Simulation summary

compound, case, functional, remark, Mo 3d5/2 XPS peak position on a Fermi-referenced binding-energy scale calibrated with one measured line [eV], ΔE_B(Mo 3d5/2) relative to the substrate line [eV], initial-state component of the Mo 3d5/2 binding energy shift with respect to the substrate line [eV], relaxation contribution to the Mo 3d5/2 chemical shift with respect to the substrate peak [eV]
bare Mo(110), "surface Mo atom (bonded to 2 H and 10 Mo, and to S of the adsorbate; 0.1 Å above the adsorbate-free surface's top heavy atom) beside reacted H2S (split into S (on Mo) and 2 × H (on Mo)), coverage 0.89 per nm²", r2SCAN ΔSCF on r2SCAN+rVV10 geometries, other products may be lower, 227.99, 0.09, 0.26, -0.17